When the potassium sulfide K2S [Fm-3m, cubic] is calculated with r2SCAN+rVV10, the maximum phonon wavenumber is 242 cm-1, the zone-center wavenumber νLO of the highest longitudinal mode is 242 cm-1, the average phonon wavenumber is 130 cm-1, the ΘD from the first moment of the phonon DOS is 250 K, the largest phonon band gap is 9 cm-1 and the phonon zero-point energy EZP is 24.3 meV per atom.
We ran r2SCAN on SrGeRuO5 [C2/c] and found that its maximum phonon wavenumber is 837 cm-1, its average phonon wavenumber is 369 cm-1, its ΘD from the first moment of the phonon DOS is 708 K, its largest phonon band gap is 97 cm-1, its phonon zero-point energy EZP is 68.6 meV per atom and its cV(298 K) is 0.441 J/(g K).
We ran r2SCAN+rVV10 on Ba2SrBi2 [Cmc21] and found that its maximum phonon wavenumber is 148 cm-1, its zone-center wavenumber νLO of the highest longitudinal mode is 148 cm-1, its average phonon wavenumber is 74 cm-1, its ΘD from the first moment of the phonon DOS is 142 K, its largest phonon band gap is 12 cm-1 and its phonon zero-point energy EZP is 13.8 meV per atom.
When Mg2Ge3O8 [C2/m, monoclinic] is calculated with r2SCAN, the maximum phonon wavenumber is 794 cm-1, the zone-center wavenumber νLO of the highest longitudinal mode is 782 cm-1, the average phonon wavenumber is 427 cm-1, the ΘD from the first moment of the phonon DOS is 820 K, the largest phonon band gap is 0 cm-1 and the phonon zero-point energy EZP is 79.5 meV per atom.